Simulation summary

According to r2SCAN molecular dynamics, the recoil ejection of HfF5 from the surface of rearranged form of fluorinated monoclinic HfO2(-111), with F, then modified (O replaced by 2 F: 1.5 per nm²) (HfF5 (bridging ligands included) given a 13.84 eV kick normal to and out of the surface, 2 Hf-O, 1 Hf-F and 5 F-Hf bonds to the surface, Hf lying 3.77 Å below the top atom, 1.31 nm² lateral cell, 0 K, one MD run, desorbing fragment = kicked atoms with retained ligands, minus any that broke loose) (remark: may be off, as the trajectory didn't conserve energy well) has an upward displacement of the departing fragment at t = 166.11 fs of 3.57 Å, an upward displacement of the departing fragment at t = 195.79 fs of 4.02 Å, an upward displacement of the departing fragment at t = 231.21 fs of 4.50 Å, an upward displacement of the departing fragment at t = 278.42 fs of 5.02 Å and an upward displacement of the departing fragment at t = 327.51 fs of 5.50 Å.
At the r2SCAN molecular dynamics level, the recoil ejection of MoN from the surface of surface obtained by adding 7.2 N atoms per nm² to bare Mo(110) (collective kick of the MoN unit (shared ligands in) along the surface normal, outward, 10 Mo–Mo, 1 Mo–N and 2 N–Mo bonds to the surface, Mo at −1.01 Å relative to the highest atom, 0.84 nm² cell, 0 K, one 16.71 eV trajectory, departing species = kicked atoms with ligands that went along, minus any shed) shows an upward displacement of the departing fragment at t = 9.68 fs of 0.51 Å, an upward displacement of the departing fragment at t = 20.18 fs of 1.02 Å, an upward displacement of the departing fragment at t = 31.38 fs of 1.51 Å, an upward displacement of the departing fragment at t = 45.46 fs of 2.04 Å, an upward displacement of the departing fragment at t = 60.74 fs of 2.54 Å and an upward displacement of the departing fragment at t = 76.95 fs of 3.06 Å.